DFT results

- Pd3HgTlPb (P-6m2, hexagonal): r²SCAN ρ(300 K) 17.9 uOhm cm
- Sc3SnB (Pm-3m, cubic): r²SCAN ρ(300 K) 55.8 uOhm cm
- Nb2AlSb3 (P-4m2, tetragonal): r²SCAN ρ(300 K) 39.9 uOhm cm
- NaCa2Cu3Sb3 (P-6m2, hexagonal): r²SCAN ρ(300 K) 18.0 uOhm cm
- ThHf2B6 (P6/mmm): r²SCAN ρ(300 K) 8.6 uOhm cm
- CaNbN2 (R-3m, rhombohedral): GGA-PBEsol ρ(300 K) 65.6 uOhm cm
- ThCo2B2C (I4/mmm): r²SCAN ρ(300 K) 24.3 uOhm cm
- La2MgSn2 (P4/mbm, tetragonal): r²SCAN ρ(300 K) 71.2 uOhm cm
- LiMgHg2 (P4/mmm): r²SCAN ρ(300 K) 8.5 uOhm cm
- YCuSi (P6_3/mmc, hexagonal): r²SCAN ρ(300 K) 45.7 uOhm cm
- ZrGeAs (P4/nmm, tetragonal): r²SCAN ρ(300 K) 20.2 uOhm cm
- LiSr2NiN2 (Pmmm, orthorhombic): GGA-PBEsol ρ(300 K) 4.5 uOhm cm
- Li2Pt2H3 (Pmmm): GGA-PBEsol ρ(300 K) 4.1 uOhm cm
- Sc3As2Te (P-3m1, trigonal): r²SCAN ρ(300 K) 19.6 uOhm cm
- TaMoSe2S2 (P-6m2, hexagonal): GGA-PBEsol ρ(300 K) 176.9 uOhm cm
- YNi2P2 (I4/mmm, tetragonal): r²SCAN ρ(300 K) 17.5 uOhm cm
- CsLaHg4 (P6/mmm): r²SCAN ρ(300 K) 59.2 uOhm cm
- NaGa2Al2 (I4/mmm, tetragonal): GGA-PBEsol ρ(300 K) 9.9 uOhm cm
- TaIn5S2 (P-6m2, hexagonal): GGA-PBEsol ρ(300 K) 24.6 uOhm cm
- L21 YAg2In: GGA-PBEsol ρ(300 K) 20.4 uOhm cm
- SrPdPtH3 (I4mm): r²SCAN ρ(300 K) 41.5 uOhm cm
- Li2LaSn (Fm-3m, cubic): r²SCAN ρ(300 K) 31.6 uOhm cm
- Ti3SnC2 (P-3m1, trigonal): GGA-PBEsol ρ(300 K) 16.4 uOhm cm
- Y3PbN (Pm-3m, cubic): GGA-PBEsol ρ(300 K) 36.6 uOhm cm